K2NaAsBr2Cl4 (I4/mmm, tetragonal) by MS-B86bl -> conduction-band effective mass 0.60 m0
Na2AgTlBr6 (R3) by GAM -> conduction-band effective mass 0.40 m0